[GGA-PBE] SnO2 [No. 137]: calculated smallest direct gap = 0.831 eV [observed: SnO2 (P42/mnm): band gap = 3.6 eV (n-type)]
[GGA-PBEsol] MgMnTe2 [No. 156] (remark: not the ground state; doubtful): mean electron mass = 2.73 electron masses